{"formula": "Re3Mn3Pt2", "sg": "Amm2", "xc": "PET-OMat-S (machine-learned potential)", "E_form [eV per atom]": -0.15}